DFT results

Compound, Space group, Theory, Formation energy from the elements [eV per atom]
RbKHg2Br6, R3, r2SCAN+rVV10, -1.10
Sc7Cs2CCl18, R-3, r2SCAN+rVV10, -2.41
Y4PdAg2Ga, R-3m, DFT-r2SCAN, -0.56
Mn6CN2, P-31m, DFT-r2SCAN, -0.32